When Co(CH2N5)(CH3N5)(OH)(H2O)3⁺ (aq) (octahedral, singlet, ligand bound by 2 ring N, protonated at ring N; ligand, in any protonation state: 5-aminotetrazolate) is calculated with ωB97M-V/SMD//B3LYP-D4 with no outer waters, the IAO net charge q(Co) is 1.40 e, the IAO charge on the CH2N5 ligand is -0.59 e, the IAO charge on the CH3N5 ligand is 0.26 e, the mean q_IAO per H₂O ligand is 0.16 e, the IAO charge on the hydroxide ligand is -0.53 e and the most positive IAO partial charge among the hydrogen atoms is 0.446 e.